First-principles data

crystal & symmetry & system & method & remark & result \\
\hline
1T-hafnium diselenide & - & ultrathin sheet, 3L & HSE06@PBE & - & ionization potential (IP) 5.87 eV \\
wurtzite magnesium telluride & - & (10-10) face, 16.0 Å thick & DFT (PBEsol) & doubtful: it includes the strain energy of another functional's geometry & surface energy σ 0.37 J/m^2 \\
zinc-blende aluminum phosphide & - & (1 1 0) face, 13.6 Å thick & PET-OMat-S (machine-learned potential) & - & surface energy σ 0.89 J/m^2 \\
HfNbCN & R3m & (11-20) face, 4.7 Å thick & rev-vdW-DF2 & doubtful: it includes the strain energy of another functional's geometry & surface energy σ 3.44 J/m^2 \\
rhombohedral nickel subsulfide & - & (0001) face, 4.7 Å thick & r2SCAN meta-GGA & - & electronic density of states near the Fermi level (within about 0.2 eV) 1.139 states/eV per atom \\
Al2TeSe & R3m & - & HSE06@PBE & - & theoretical maximum gap around the Fermi energy 1.428 eV; theoretical E_LUMO − E_HOMO 1.428 eV \\
ZnCd3Se2STe & Pm & - & HSE06+D3(BJ) & doubtful: it includes the strain energy of another functional's geometry & formation energy referenced to the Pmm2 phases of Cd4Se2STe and Zn4Se2STe 5.215 meV atom⁻¹ \\
NaFeO2 & R-3m & (11-20) surface, 7.1 Å film & RPBE & - & work function φ 2.99 eV \\